Calculated properties

PET-OMat-S (machine-learned potential) run on Nb2CoGaS2 (Pm) finished: isotropic shear modulus μ (Hill approximation) = 60.20 GPa, VRH Young's modulus = 157.4 GPa
r²SCAN run on ordered Zr0.5Hf0.5O2 (Pnc2) finished: average volume per atom = 12 Å³ per atom